Computed values

r2SCAN+D3(BJ) gives C18H10Te4 [P-1, #2] a softest optical mode frequency at q = 0 (negative if unstable) of 29.58 cm^-1.